Calculated properties

HSE06 run on tetragonal Mg2Rh4AlSi (magnesium rhodium aluminum silicide) (P4/mmm) (remark: doubtful) finished: excess enthalpy over a mechanical mixture of Fm-3m MgRh2Si and Fm-3m MgRh2Al = -42.49 meV/atom